First-principles data

Within DFT-r2SCAN, Er(IO3)3 [P21/c] is found to have an elastic constant (C11) of 96.1 GPa, an elastic constant (C12) of 2.5 GPa, an elastic constant (C13) of 12.2 GPa, an elastic constant (C22) of 26.5 GPa, an elastic constant (C23) of 10.9 GPa and an elastic constant (C33) of 55.2 GPa.
Within DFT-r2SCAN, Sr2P4O12·6H2O [P-1] is found to have an elastic constant (C24) of 3.7 GPa, an elastic constant (C25) of -0.1 GPa, an elastic constant (C26) of 7.5 GPa, an elastic constant (C34) of 2.5 GPa, an elastic constant (C35) of -0.8 GPa and an elastic constant (C36) of -2.0 GPa.
La(SeO3)F [P21/m] was studied in DFT-r2SCAN (remark: elastically unstable), where its elastic constant (C11) equals 132 GPa, its elastic constant (C12) equals 10.5 GPa, its elastic constant (C13) equals 13.6 GPa, its elastic constant (C22) equals 142 GPa, its elastic constant (C23) equals 23.8 GPa and its elastic constant (C33) equals 77.0 GPa.
LaY2Au2 [P4/mbm] was studied in DFT-r2SCAN (remark: elastically unstable), where its elastic constant (C11) equals 69.1 GPa, its elastic constant (C12) equals 90.6 GPa, its elastic constant (C13) equals 55.2 GPa, its elastic constant (C33) equals 83.8 GPa, its elastic constant (C44) equals 23.4 GPa and its elastic constant (C66) equals 20.1 GPa.
Within r²SCAN+rVV10, RbPrTe4 [P4/nbm] is found to have an elastic constant (C11) of 59.6 GPa, an elastic constant (C12) of 33.4 GPa, an elastic constant (C13) of 13.6 GPa, an elastic constant (C33) of 37.3 GPa, an elastic constant (C44) of 13.6 GPa and an elastic constant (C66) of 37.4 GPa.
YFeB2 [Pnma] was studied in DFT-r2SCAN, where its elastic constant (C11) equals 273 GPa, its elastic constant (C12) equals 48.6 GPa, its elastic constant (C13) equals 67.5 GPa, its elastic constant (C22) equals 323 GPa, its elastic constant (C23) equals 80.6 GPa and its elastic constant (C33) equals 226 GPa.
Within r²SCAN+U, Zn3Fe8GaO16 [Pm] is found to have an elastic constant (C46) of -2.6 GPa.
Rb2UO2S2 [C2/m] was studied in r²SCAN+rVV10, where its elastic constant (C44) equals 19.7 GPa, its elastic constant (C55) equals 13.6 GPa, its elastic constant (C66) equals 9.8 GPa, its elastic constant (C15) equals 0.1 GPa, its elastic constant (C25) equals 2.1 GPa and its elastic constant (C35) equals -0.7 GPa.
Within DFT-r2SCAN, Sc2GaN [R-3m] is found to have an elastic constant (C11) of 232 GPa, an elastic constant (C12) of 63.4 GPa, an elastic constant (C13) of 62.3 GPa, an elastic constant (C33) of 218 GPa, an elastic constant (C44) of 78.6 GPa and an elastic constant (C14) of 27.8 GPa.
Sc5Mg4Pt4 [I4/m] was studied in DFT-r2SCAN, where its elastic constant (C16) equals -6.6 GPa.
Ir3B2 [Imma] was studied in DFT-r2SCAN, where its elastic constant (C11) equals 512 GPa, its elastic constant (C12) equals 185 GPa, its elastic constant (C13) equals 226 GPa, its elastic constant (C22) equals 574 GPa, its elastic constant (C23) equals 178 GPa and its elastic constant (C33) equals 574 GPa.
Within DFT-r2SCAN, Ni4PtZn [Cmmm] is found to have an elastic constant (C11) of 280 GPa, an elastic constant (C12) of 166 GPa, an elastic constant (C13) of 172 GPa, an elastic constant (C22) of 255 GPa, an elastic constant (C23) of 166 GPa and an elastic constant (C33) of 275 GPa.